DFT results

According to optB88-vdW//r²SCAN+rVV10, the reaction MoCl5 → MoCl4* + Cl* at a full inhibitor layer of 1-octanethiol (bound by OctSH + OH* → C8H17S* + H2O; 4.5 per nm²), less one molecule per cell, on amorphous Al₂O₃ with 7.2 OH/nm² (simulation cell cross-section 1.11 nm²) (remark: not checked against measurements; a product has no bond to the surface, and might desorb; a surface atom is drawn up, over an unknown barrier; one patch of a glass that a learned potential made; the slab has a lower form) has a reaction energy (from the separated reactants to the adsorbed products) of -0.55 eV.